## indium gallium zinc oxide (space group No. 10), N_O–V_Ga pair, compositionally ordered alloy
HSE results
remark: the host may rearrange around N_O–v_Ga(+2)
metastable triple donor level (3+/2+) above E_v: 0.36 eV
metastable triple donor level (3+/2+) below E_c: 2.62 eV

## monoclinic hafnium(IV) oxide (space group No. 14), Lu_Hf–Y_Hf pair
r²SCAN results
metastable acceptor level (0/1-) above E_v: 0.31 eV
metastable double acceptor level (1-/2-) above E_v: 0.25 eV

## rhombohedral lanthanum aluminium oxide, V_Al–V_O pair
r²SCAN results
metastable acceptor level (0/1-) above E_v: 0.23 eV

## sapphire (aluminum(III) oxide), point defect Ge_Al
PBE0 results
remark: some electrons of Ge_Al(-3) may be the host's own
metastable triple acceptor level (2-/3-) above E_v: 8.16 eV

## HfZrO4 (space group Pc), Ta on Hf's site next to Y on Hf's site, an ordered alloy
HSE results
remark: some electrons of Ta_Hf–Y_Hf(-4) may be the host's own
metastable transition level (3-/4-) above E_v: 5.16 eV
metastable transition level (3-/4-) below E_c: 0.42 eV

## wurtzite gallium mononitride, Sc_Ga–Fᵢ pair
r²SCAN results
remark: Sc_Ga–F_i(+1) can rearrange into a lower defect; Sc_Ga–F_i can rearrange into a lower defect; the host may rearrange around Sc_Ga–F_i(+1)
metastable donor level (1+/0) above E_v: -0.07 eV

## 4H-carborundum, N_C–Hᵢ pair
HSE results
metastable double donor level (2+/1+) above E_v: 1.89 eV
metastable double donor level (2+/1+) below E_c: 1.25 eV
metastable donor level (1+/0) above E_v: 0.47 eV
metastable donor level (1+/0) below E_c: 2.67 eV

## beta-trisilicon tetranitride (space group No. 176), B_Si–Si_N pair
HSE results
remark: B_Si–Si_N(-2) can rearrange into a lower defect; B_Si–Si_N can rearrange into a lower defect
metastable double acceptor level (1-/2-) above E_v: 3.72 eV
metastable double acceptor level (1-/2-) below E_c: 2.06 eV